Computed values

| formula | functional | remark | work function Φ of the detached electrode [eV] | rigid work of separation [J m⁻²] |
|---|---|---|---|---|
| a-HfO₂ with a Zr₃In metal gate | r2SCAN | a learned potential made the glass | 3.409 | 3.005 |